Simulation summary

formula	symmetry	system	method	result
GaAlP₂	No. 115	at 1.5 GPa	DFT (r2SCAN)	mean atomic volume 20.0 Å3/atom
Sr₂AlGa₃S₄Se₄	No. 6	-	DFT (r2SCAN)	mean atomic volume 25.5 Å3/atom
CsBiSeTe	No. 160	-	hybrid DFT (HSE06)	calculated energy gap 1.64 eV
Y₄O	No. 221	-	MACE-MPA-0 (machine-learned potential)	arithmetic mean of the Voigt and Reuss shear moduli 41.40 GPa; Hill Young's modulus EH 101.8 GPa; elastic tensor component C11 95.47 GPa; elastic tensor component C12 46.30 GPa; elastic tensor component C44 58.70 GPa; Poisson's ratio (Hill) 0.229